With DFT (LDA), we obtain for Sn4Se3S5 in Cm (remark: doubtful) a direction-averaged hole mass m_h (harmonic mean) of 0.583 m_0.
When unstrained MoN (hexagonal) is measured, the density is 9.18 g/cm³ (theoretical (full) density). Calculations on NiAs-type MoN in #194 (biaxial ε_∥ = +1%, (0001) plane) with DFT-PBEsol yield a length of lattice vector a of 2.861 Å, a c-axis lattice parameter of 5.607 Å, a theoretical density of 9.188 g/cm^3, an average nearest-neighbor distance of 2.166 Å, a distance from molybdenum to the closest atom in its first coordination shell of 2.166 Å and a maximum first-shell Mo–neighbour separation r_max of 2.166 Å.